Crystal & System & Theory & Remark & ¹⁷O NMR quadrupolar coupling parameter C_Q [MHz] \\
\hline
low-density a-InGaZnO$_4$ (ρ = 5.53 g/cm³) & O atom (bonded to 2 Ga and 1 Zn; 3.34 Å from the defect) at an O vacancy holding two H (charge +2; as one H on metal and a hydroxyl; the missing O was bonded to 1 Ga and 2 Zn; nearest metals Ga at 2.1 Å, Zn at 2.2 Å, Zn at 2.5 Å, Zn at 3.3 Å and Ga at 3.9 Å) & HSE06 on r²SCAN geometries & such values missed their lab check; a learned potential made the glass & 4.74 \\